Computed values

DFT (PBE) predicts that selenium-site antimony in CdHgSeTe (R3m) (sublattice concentration 1/7) has a calculated E_LUMO − E_HOMO of 0.000 eV.